Calculated properties

PBEsol ΔSCF on r²SCAN+rVV10 geometries predicts that an S atom (in CH3O3S; bonded to 3 O and C) of reacted MeSO3H (split into CH3O3S (on Al) and H (on O)) on amorphous Al2O3 with 7.2 OH per nm² (coverage 0.90 per nm²) (remark: not checked against measurements; one small patch, and a learned potential made the glass; the surface is metastable, as it has a lower form; other products may be lower) has a S 2p3/2 core-level shift relative to S bonded to 3 O and C in gas-phase MeSO3H of -0.95 eV.
DFT-r2SCAN predicts that an O atom (bonded to 3 In and 1 Zn; 2.47 Å from the defect) at interstitial H (charge -1; as H on metal; nearest metals Ga at 1.7 Å, In at 1.9 Å, Zn at 2.2 Å, Ga at 3.0 Å and In at 3.4 Å) in amorphous phase of In-Ga-Zn-O with 3:1:2 cation stoichiometry (remark: not checked against measurements; a learned potential made the glass; the structure isn't a minimum in HSE06; usually not the lowest form at this charge; without the cell's charged background, about 0.2 eV higher per unit of positive charge; with the core hole its sign may differ) has an initial-state oxygen 1s core-electron binding energy minus its mean value in the film without defects of 0.06 eV and an O 1s binding energy shift in the initial-state approximation, relative to the same atom without the defect of -0.20 eV.
PBE0-D3(BJ)//ωB97X-D3(BJ) predicts that the gas-phase ion-pair formation e⁻ + CoI(CO)2 → CoI(CO)⁻ + CO⁺ + e⁻ (remark: not checked against measurements) has an E<sub>th</sub> (thermochemical, 0 K) of 13.28 eV.
r²SCAN-D4//ωB97X-D3(BJ) gives gaseous AuMe (name: methylgold) (remark: not checked against measurements) a first vertical ionization energy of 9.54 eV, an adiabatic ionisation potential (AIP) of 9.47 eV, a VEA of 0.59 eV, an electron affinity (adiabatic) of 0.67 eV and a vertical detachment energy of the anion of 0.77 eV.
DFT-r2SCAN gives an O atom (neighbours Ga at 1.92 Å (which has 4 O), Zn at 1.97 Å (4 O), Zn at 1.99 Å (4 O), Zn at 2.05 Å (4 O); 2.48 Å from the defect) at an O vacancy (charge +2; the missing O was bonded to 1 In and 3 Zn; nearest metals Zn at 2.0 Å, Zn at 2.0 Å, Zn at 2.3 Å, In at 2.4 Å and In at 3.3 Å) in amorphous In-Ga-Zn oxide (In:Ga:Zn = 1:1:2) (remark: not checked against measurements; a learned potential made the glass; includes a lasting rearrangement of the glass; without the cell's charged background, about 0.2 eV higher per unit of positive charge; with the core hole its sign may differ) an initial-state oxygen 1s core-electron binding energy minus its mean value in the film without defects of 0.80 eV and an O 1s binding energy shift in the initial-state approximation, relative to the same atom without the defect of 0.89 eV.
r²SCAN+rVV10 predicts that the reaction Ga(CH3)2* + F* → GaF(CH3)2(g) at the added Ga atom (originally bonded to 6 F) on GaF<sub>3</sub>(01-12) plus one GaF<sub>3</sub> unit (2.01 nm² surface cell) (remark: not checked against measurements; a state may be metastable) has an E<sub>des</sub>(etch product) of 2.73 eV.
r²SCAN-D4//ωB97X-D3(BJ) predicts that WOF<sub>2</sub> → WF<sub>2</sub> + O (gas phase) (remark: not checked against measurements; a ground state's spin is unsure) has a BDE at 0 K of 7.92 eV.
r²SCAN + Kubo-Greenwood on PBEsol geometries predicts that randomly placed Al atoms on Rh sites in Rh (Fm-3m) (12.0 per 100 lattice sites, atoms at rest, averaged over directions) (remark: not checked against measurements) has a residual resistivity ρ<sub>0</sub> of 42.4 uOhm cm and a residual resistivity per unit defect concentration of 3.5 μΩ cm per % of sites.